Computed values

Crystal & Space group & Case & Theory & Remark & Result \\
\hline
rhodium indium selenide Rh$_{4}$InSe$_{8}$ & F$\bar{4}$3m, No. 216 & (001) facet, film thickness 5.3 Å & BEEF-vdW & - & N(E) within ~0.2 eV of E$_{F}$ 0.671 states/eV per atom \\
ZrNiBi intermetallic & Cmcm, No. 63 & - & BEEF-vdW & doubtful: it includes the strain energy of another functional's geometry & heat of formation -0.37 eV per atom \\
Bi$_{3}$Sb$_{3}$S$_{4}$Te$_{5}$ & P1, No. 1 & - & DFT (LDA) & - & average electron effective mass 0.19 m_0 \\
epsilon-indium(II) selenide & P$\bar{6}$m2, No. 187 & Ru dopant on a Se site (site 1 of 2), 1 out of 16 & hybrid DFT (HSE06) & - & calculated HOMO-LUMO gap 1.038 eV; total spin moment m$_{s}$ of the cell 2 μ_B; largest on-site spin moment 1.823 μ_B \\
Zr4CuC2N & R-3m & neutral C vacancy, 32-atom cell & DFT-PBEsol & doubtful: the cells may differ in a second way, such as a distortion that only some of them made, so their differences needn't come from the stated change & N(E) within ~0.4 eV of E$_{F}$ 0.515 states/eV per atom \\
HfSiC$_{2}$ & P6$_{3}$mc, No. 186 & Al dopant on a Si site (site 1 of 2), 8.33% Al doping & hybrid DFT (HSE06) & doubtful: the k-mesh, or the interpolation on it, may be too coarse & total spin moment m$_{s}$ of the cell 1 μ_B; largest on-site spin moment 0.108 μ_B \\
MgGa3 & Pm-3m & (111) surface, 11.9 Å film & DFT (r2SCAN) & - & surface energy 0.51 J/m² \\
Y3Fe2B2N3 & I4/mmm & (100) surface, 3.4 Å film & vdW-DF2 & doubtful & spin polarization P close to the Fermi level -19.78 % \\
BiCaO$_{2}$I (100) surface & I4mm, No. 107 & film thickness 9.9 Å & optB86b-vdW & - & E$_{vac}$ − E$_{VBM}$ 4.29 eV \\
diiron carbide (010) surface & Pbcm, No. 57 & film thickness 7.3 Å & DFT-PBEsol & - & N(E) within ~0.2 eV of E$_{F}$ 0.897 states/eV per atom; spin polarization P close to the Fermi level -35.23 %; largest on-site spin moment 2.495 μ_B \\
titanium vanadium oxide TiVO$_{4}$ & Pmc2$_{1}$, No. 26 & - & DFT (r2SCAN) & - & V/N 16.0 Å³ per atom \\
LuAg4 & I4/m & (100) surface, 9.9 Å film & DFT (r2SCAN) & - & WF 4.08 eV \\
magnesium mercury zinc sulfide Mg$_{2}$HgZn$_{5}$S$_{8}$ & P3m1, No. 156 & P dopant on a S site (site 3 of 8), 1 out of 24 & DFT (r2SCAN) & - & a-axis length 3.884 Å; unit cell dimension c 25.82 Å; ⟨d$_{NN}$⟩ (dopant site, 4-fold coordination) 2.372 Å; change in average atomic volume 0.107 % \\
WMoRu3Co3 & P-6m2 & Ni substituting for Ru, 1 in 9 & DFT (r2SCAN) & - & N(E) within ~0.4 eV of E$_{F}$ 0.789 states/eV per atom \\
Ru4Cu3O12 & Im-3 & N substituting for O, 1 in 24 & DFT (r2SCAN) & - & ΔE$_{sub}$ 2.23 eV \\
Ca2TiPt3Si4 & C222 & Co substituting for Pt (4-fold site), 1 in 9 & HISS & - & N(E) within ~0.4 eV of E$_{F}$ 0.342 states/eV per atom \\